First-principles data

Formula & Symmetry & System & Method & Volume [Å³ per atom] \\
\hline
Zr₃TiC₂Sn₂ & P3m1 & +3.6% uniaxial strain along [11-20] & r²SCAN & 17.6 \\
ScZrTaO₆ & P4₂nm & at 10 GPa & PBEsol & 11.6 \\